Simulation summary

[r²SCAN] Sc3Ti2N5 (C2/m): ρ_calc = 4.76 g/cm^3, E_hull (compound itself excluded from the hull) = 7 meV atom⁻¹, cohesion energy = 6.62 eV per atom, DOS at EF = 0.27 per eV per atom
[r2SCAN+rVV10] GaTh2N2 (P4/nmm): net magnetic moment μ = 0.00 μB per atom